First-principles data

According to PBEsol+DMFT at 600 K, paramagnetic, NaMnAs (space group No. 129) (double counting: following, kelvin: 600) has a band gap of the paramagnetic state from DMFT of 0.9 eV, a largest long-lived local moment of the paramagnet along a single axis from dynamical mean-field theory of 4.60 μ_B and a largest instantaneous local magnetic moment along one axis from DMFT of 4.60 μ_B.
According to PBEsol+DMFT at 600 K with a fixed double counting, paramagnetic, NbMnP (space group Pnma) (double counting: fixed, bands: pbesol, kelvin: 600) has a band gap of the paramagnetic state from DMFT of 0.0 eV, a m*/m$_{band}$ (DMFT) of 1.80, a Sommerfeld parameter γ per f.u. in dynamical mean-field theory (DMFT) of 19.8 mJ/(mol K²), a largest long-lived local moment of the paramagnet along a single axis from dynamical mean-field theory of 0.90 μ_B and a largest instantaneous local magnetic moment along one axis from DMFT of 2.08 μ_B.
According to PBEsol+DMFT at 600 K with a fixed double counting, paramagnetic, NiCu (space group No. 187) has a band gap of the paramagnetic state from DMFT of 0.0 eV, a m*/m$_{band}$ (DMFT) of 1.84, a Sommerfeld parameter γ per f.u. in dynamical mean-field theory (DMFT) of 7.1 mJ/(mol K²), a largest instantaneous local magnetic moment along one axis from DMFT of 1.00 μ_B and a largest long-lived local moment of the paramagnet along a single axis from dynamical mean-field theory of 0.24 μ_B.
At the PBEsol+DMFT at 600 K with a fixed double counting, paramagnetic level, Nb$_4$GaC$_3$ (space group No. 194) shows a band gap of the paramagnetic state from DMFT of 0.0 eV, a m*/m$_{band}$ (DMFT) of 1.07, a Sommerfeld parameter γ per f.u. in dynamical mean-field theory (DMFT) of 6.3 mJ/(mol K²), a largest instantaneous local magnetic moment along one axis from DMFT of 1.69 μ_B and a largest long-lived local moment of the paramagnet along a single axis from dynamical mean-field theory of 0.00 μ_B.
At the r2SCAN+DMFT at 600 K, paramagnetic level, Mg2TiVN4 (space group R-3m) (double counting: following, bands: r2scan, kelvin: 600) shows a band gap of the paramagnetic state from DMFT of 0.0 eV, a m*/m$_{band}$ (DMFT) of 1.48, a Sommerfeld parameter γ per f.u. in dynamical mean-field theory (DMFT) of 11.5 mJ/(mol K²), a largest long-lived local moment of the paramagnet along a single axis from dynamical mean-field theory of 0.42 μ_B and a largest instantaneous local magnetic moment along one axis from DMFT of 1.65 μ_B.
At the PBEsol+DMFT at 600 K with a fixed double counting, paramagnetic level, Tc3MnRu3B3 (space group P63mc) (double counting: fixed, kelvin: 600) shows a band gap of the paramagnetic state from DMFT of 0.0 eV, a m*/m$_{band}$ (DMFT) of 1.40, a Sommerfeld parameter γ per f.u. in dynamical mean-field theory (DMFT) of 37.2 mJ/(mol K²), a largest long-lived local moment of the paramagnet along a single axis from dynamical mean-field theory of 1.00 μ_B and a largest instantaneous local magnetic moment along one axis from DMFT of 2.21 μ_B.
According to PBEsol+DMFT at 600 K with a fixed double counting, paramagnetic, Co$_2$TiIn (space group No. 225) (double counting: fixed, bands: pbesol, kelvin: 600) has a band gap of the paramagnetic state from DMFT of 0.0 eV, a m*/m$_{band}$ (DMFT) of 1.99, a Sommerfeld parameter γ per f.u. in dynamical mean-field theory (DMFT) of 30.0 mJ/(mol K²), a largest long-lived local moment of the paramagnet along a single axis from dynamical mean-field theory of 0.49 μ_B and a largest instantaneous local magnetic moment along one axis from DMFT of 1.60 μ_B.
According to PBEsol+DMFT at 600 K with a fixed double counting, paramagnetic, Nb$_8$Fe$_7$IrSb$_8$ (space group No. 44) has a band gap of the paramagnetic state from DMFT of 0.0 eV, a m*/m$_{band}$ (DMFT) of 1.25, a Sommerfeld parameter γ per f.u. in dynamical mean-field theory (DMFT) of 50.0 mJ/(mol K²), a largest instantaneous local magnetic moment along one axis from DMFT of 1.75 μ_B and a local magnetic moment at long times in dynamical mean-field theory of 0.23 μ_B.